Task: estimate the DFT (r2SCAN) result for an O atom (of a hydroxyl; neighbours Zn at 2.07 Å (which has 5 O), Zn at 2.24 Å (4 O), In at 2.27 Å (6 O); H at 0.982 Å; 0.98 Å from the defect) at interstitial H (charge -1; as a hydroxyl; nearest metals Zn at 2.3 Å, Zn at 2.4 Å, Ga at 2.5 Å, Ga at 2.6 Å and In at 2.6 Å) in amorphous phase of In-Ga-Zn-O with 3:1:1 cation stoichiometry (remark: such values missed their lab check; a learned potential made the glass; it may ionize in a larger cell; metals trap two of the electrons, and in HSE06 such forms are almost never as stable as charge +1).
Answer: C_Q (e²qQ/h) of ¹⁷O -4.77 MHz and electric field gradient asymmetry parameter 0.86